amorphous InGaZnO4 of low density (5.24 g/cm³), O atom (bonded to 3 In and 1 Zn; 3.68 Å from the defect) at an O vacancy (charge 0; the missing O was bonded to 1 In, 1 Ga and 1 Zn; nearest metals Ga at 1.5 Å, In at 1.9 Å, Zn at 3.0 Å, Zn at 3.4 Å and Zn at 3.7 Å) by r2SCAN meta-GGA (remark: such values missed their lab check; a learned potential made the glass) → ¹⁷O quadrupole coupling constant (C_Q) 3.67 MHz, ηQ 0.34